solid Sr(C5Me5)2(thf)2, molecular crystal, space group C2/c, Z = 4 in the primitive cell by PBE0-D4//rev-vdW-DF2 (remark: the same calculation in rev-vdW-DF2 missed its lab check on differences between like compounds) -> energy of sublimation in the static-lattice approximation 149.8 kJ mol⁻¹, subl. enthalpy (298 K, ΔE_static − 2RT approximation) 144.9 kJ mol⁻¹, D4 vdW part of the vibrationless sublimation energy 153.1 kJ mol⁻¹
solid In(tBu)3, molecular crystal, space group P21/c, Z = 4 in the primitive cell by rev-vdW-DF2 (remark: this method missed its lab check on differences between like compounds; this functional's sublimation energies depend on the pseudopotentials) -> energy of sublimation in the static-lattice approximation 94.8 kJ mol⁻¹, subl. enthalpy (298 K, ΔE_static − 2RT approximation) 89.9 kJ mol⁻¹, intermolecular cohesive energy (molecules fixed in their crystal conformation) 98.1 kJ mol⁻¹, energy of the gas-phase optimised molecule relative to the isolated molecule in its crystal conformation -3.2 kJ mol⁻¹
solid Tl(Me)3, molecular crystal, space group P-1 by PBE0-D4//rev-vdW-DF2 (remark: the same calculation in rev-vdW-DF2 missed its lab check on differences between like compounds) -> energy of sublimation in the static-lattice approximation 66.8 kJ mol⁻¹, sublimation enthalpy ΔH_sub at 298 K 59.5 kJ mol⁻¹, D4 vdW part of the vibrationless sublimation energy 57.2 kJ mol⁻¹
sublimation Ga2(C5H9O2)2(Et)4(s) → Ga2(C5H9O2)2(Et)4(g) (C5H9O2 has SMILES [O-]CC1CCCO1), molecular solid, space group: P21/c, formula units per primitive cell: 4, packing: hypothetical, from the Al analog by rev-vdW-DF2 (remark: this method missed its lab check on differences between like compounds; this functional's sublimation energies depend on the pseudopotentials) -> energy of sublimation in the static-lattice approximation 134.5 kJ mol⁻¹, subl. enthalpy (298 K, ΔE_static − 2RT approximation) 129.5 kJ mol⁻¹, intermolecular cohesive energy (molecules fixed in their crystal conformation) 147.3 kJ mol⁻¹, energy of the gas-phase optimised molecule relative to the isolated molecule in its crystal conformation -12.9 kJ mol⁻¹